Formula & Symmetry & Theory & Magnetic moment [μB per atom] \\
\hline
Zr7WMo8O32 & I-42m & r²SCAN+U & 0.4 \\